Simulation summary

Q: What does GGA-PBEsol give for substitutional Ta on the Hf site in a sheet of HfTiS<sub>4</sub> (hafnium titanium sulfide) (on 1 of 6 sublattice sites) (remark: doubtful)?
A: The energy of substitution is 1.4 eV.